Simulation summary

P-4m2 InGaP2(100) [zincblende (110)] covered by C2 BaTi2O5(10-1) | r2SCAN+rVV10 | work of separation 1.05 J/m² | shortest distance across 2.16 Å | interface dipole -0.39 eV
P63mc BeO(11-20) covered by P63mc Ru7B3(11-20) | r2SCAN+rVV10 (remark: this method failed a lab check: work of separation) | work of separation 1.26 J/m²
I41/amd CaCrO4(100) covered by F-43m InSb(110) | r2SCAN+rVV10 | work of separation 0.48 J/m² | shortest distance across 2.29 Å | interface dipole -0.48 eV
P-3m1 ZrS2(0001) covered by Fm-3m Ag(111) | r2SCAN+rVV10 (remark: this method failed a lab check: work of separation) | work of separation 0.80 J/m²
Pnma GeS(100) covered by P63mc BeO(10-10) | r2SCAN+rVV10 | work of separation 0.42 J/m² | shortest distance across 2.85 Å | interface dipole -0.52 eV
P42/nmc ZrO2(001) covered by I4/mmm In(001) | r2SCAN+rVV10 (remark: this method failed a lab check: work of separation) | work of separation 0.39 J/m²
P-4m2 AlInP2(100) [zincblende (110)] covered by P63/mmc Pt2B(10-10) | r2SCAN+rVV10 (remark: this method failed a lab check: work of separation) | work of separation 2.12 J/m²
Fm-3m TiC(100) on P63/mmc Co(0001) | r2SCAN+rVV10 | work of separation 3.18 J/m² | shortest distance across 2.08 Å | contact potential -0.52 eV
I4/mmm Sr3Ti2O7(001) covered by I4/mmm WSi2(001) | r2SCAN+rVV10 (remark: this method failed a lab check: work of separation) | work of separation 1.36 J/m²
Pnnm OsSb2(101) covered by I4/mmm Mn2Au(001) | r2SCAN+rVV10 (remark: this method failed a lab check: work of separation) | work of separation 2.86 J/m²
Pm-3m Sr3BiN(110) covered by R-3m Ti5Al2C3(0001) | r2SCAN+rVV10 (remark: this method failed a lab check: work of separation) | work of separation 1.02 J/m²
R-3m PdCoO2(01-12) on I-42d AgAlS2(101) | r2SCAN+rVV10 (remark: this method failed a lab check: work of separation) | work of separation 1.56 J/m²
P63/m AcCl3(10-11) covered by Fm-3m Pd(100) | r2SCAN+rVV10 (remark: this method failed a lab check: work of separation) | work of separation 0.80 J/m²
Pbca HfO2(001) covered by Pmmn CuTe(001) | r2SCAN+rVV10 (remark: this method failed a lab check: work of separation) | work of separation 0.32 J/m²
C2221 Y3TaO7(110) covered by P6/mmm NbAu2(10-10) | r2SCAN+rVV10 (remark: this method failed a lab check: work of separation) | work of separation 2.57 J/m²
P-4m2 AlInAs2(100) [zincblende (110)] covered by F-43m NbFeSb(110) | r2SCAN+rVV10 | work of separation 2.45 J/m² | shortest distance across 2.37 Å | interface dipole -0.09 eV
P6/mmm YSi2(10-11) covered by Im-3m W(110) | r2SCAN+rVV10 | work of separation 3.83 J/m² | shortest distance across 2.46 Å | contact potential 0.81 eV
R-3m GeSb2Te4(0001) covered by P4/mmm FeNi(101) | r2SCAN+rVV10 (remark: this method failed a lab check: work of separation) | work of separation 1.42 J/m²
P21/c LaVO4(010) covered by Fm-3m CaO(100) | r2SCAN+rVV10 | work of separation 0.71 J/m² | shortest distance across 1.97 Å | interface dipole -1.70 eV
Pm-3m TmIn3(110) on Pnma LaCrO3(100) | r2SCAN+rVV10 (remark: this method failed a lab check: work of separation) | work of separation 1.83 J/m²
Cmce CoGe2(201) covered by P63/mmc Ru(10-10) | r2SCAN+rVV10 | work of separation 3.81 J/m² | shortest distance across 2.30 Å | contact potential 0.04 eV
Pm-3m LaZn(111) covered by P63/mmc Lu(0001) | r2SCAN+rVV10 | work of separation 2.22 J/m² | shortest distance across 2.74 Å | contact potential 0.45 eV
R-3m Sb2Te3(0001) on F-43m CdS(111)A | r2SCAN+rVV10 | work of separation 0.37 J/m² | shortest distance across 3.18 Å | interface dipole -0.45 eV
P213 RuSi(110) covered by Fm-3m Pd(110) | r2SCAN+rVV10 (remark: this method failed a lab check: work of separation) | work of separation 4.48 J/m²
Fm-3m AgBr(100) covered by R-3m Al4C3(0001) | r2SCAN+rVV10 | work of separation 0.65 J/m² | shortest distance across 2.44 Å | interface dipole -1.06 eV
interface between Cu(001) and TaN-terminated TaN(10−11) (tungsten carbide type) | r2SCAN+rVV10 | work of separation 2.79 J/m² | work of adhesion (at most twice the metal's surface energy) 2.79 J/m² | contact angle 68 degrees | spacing 2.00 Å
P63/mmc CaIn2P2(0001) on F-43m BAs(111)B | r2SCAN+rVV10 | work of separation 1.99 J/m² | shortest distance across 1.93 Å | interface dipole -0.50 eV
Fm-3m BaO(100) covered by P-3m1 SrMg2As2(0001) | r2SCAN+rVV10 | work of separation 1.05 J/m² | shortest distance across 1.97 Å | interface dipole 2.32 eV
Pnma TaVO5(010) covered by P63/mmc MoTe2(0001) | r2SCAN+rVV10 | work of separation 0.26 J/m² | shortest distance across 3.07 Å | interface dipole -1.35 eV
interface between Al(111) and β-YF3-structured YF3(001) | r2SCAN+rVV10 (remark: this method failed a lab check: a work of adhesion's change between two substrates) | work of separation 0.57 J/m² | work of adhesion (at most twice the metal's surface energy) 0.57 J/m² | contact angle 117 degrees
two-layer HfTiTe4 | r2SCAN+rVV10 (remark: this method failed a lab check: work of separation) | work of separation 0.331 J/m²
Pna21 BiInO3(110) covered by Pm-3m ScAl3(100) | r2SCAN+rVV10 (remark: this method failed a lab check: work of separation) | work of separation 2.70 J/m²